DFT results

1. TlBa2Cu2CmO7 (Pmm2, #25): r2SCAN+U calculated lowest direct bandgap 0.71 eV, calculated band gap in the presence of spin-orbit coupling 0.14 eV